Calculations on an Al₂Co₃Fe(011̄2) slab (P3̄m1) with r2SCAN+rVV10 yield a work function of 4.87 eV.
Calculations on the (10-10) surface of Ti2SiC (P63/mmc) with r2SCAN yield a work function of 4.10 eV.
Calculations on the (111) facet of geversite (platinum diantimonide) with r2SCAN yield a work function of 4.59 eV.
Calculations on a Sn₂Te₃(102) slab (Pnma) with r2SCAN+rVV10 yield a work function of 4.95 eV.
With r2SCAN, we obtain for a Cd₃Tb(101̄0) slab (P6₃/mmc) a work function of 4.04 eV.
With r2SCAN, we obtain for a Co₇Fe₃(201) slab (C2/m) a work function of 4.39 eV.
Calculations on the (20-1) surface of Nd2IrAg (P21/m) with r2SCAN yield a work function of 2.97 eV.
Calculations on a triclinic Al₁₁Mn₄(102̄) slab with r2SCAN yield a work function of 4.20 eV.